Computed values

At the DFT-PBEsol level, Ba3ZrTi2O9 [Amm2] shows a formation enthalpy of -3.27 eV atom⁻¹.

Experiment gives SiO2 (amorphous) a formation enthalpy of -903.49 kJ/mol (298.15 K). At the SevenNet-l3i5 (machine-learned potential) level, SiO2 [P6322] shows a formation enthalpy of -2.80 eV atom⁻¹.

At the PET-OMat-S (machine-learned potential) level, TiNiSi [F$\bar{4}$3m] shows a formation enthalpy of -0.75 eV atom⁻¹.

At the PW91 level, Sr2ZrSnO6 [P4/mmm] (remark: doubtful: it includes the strain energy of another functional's geometry) shows a formation enthalpy of -2.83 eV atom⁻¹.

According to RPBE, scheelite-type sodium pertechnetate [I4$_1$/a] (remark: doubtful: it includes the strain energy of another functional's geometry) has a formation enthalpy of -1.57 eV atom⁻¹.

According to DFT-PBEsol, infinite-layer CaCuO$_2$ has a formation enthalpy of -1.82 eV atom⁻¹.

According to DFT-PBE, Sn5Ge3Pb2 [Cm] has a formation enthalpy of 0.10 eV atom⁻¹.

At the DFT-r2SCAN level, Pd$_2$Pt$_2$GeSi [P$\bar{6}$m2] shows a formation enthalpy of -0.31 eV atom⁻¹.